- CsRb2Au3As2 in R-3m: DFT-PBEsol electron effective mass 0.27 electron masses
- SnC5Si2 in I-4: DFT (LDA) electron effective mass 0.68 electron masses
- Ag2ClI in I-42d: DFT-PBEsol electron effective mass 0.19 electron masses
- Sr3Ga2P4 in C2/c: SCAN+rVV10 electron effective mass 0.39 electron masses
- Li3Nb2VCo3Al3 in Cc: DFT-r2SCAN (remark: doubtful: the gap is so narrow that the bands may be inverted) electron effective mass 2.01 electron masses
- Bi5SbTe2S7 in Cm: r2SCAN+D4 electron effective mass 0.19 electron masses
- KPb2C2O6F in P6_3/mmc: HSE06+D3 electron effective mass 0.56 electron masses
- Al2BP2As in P3m1: TM electron effective mass 0.35 electron masses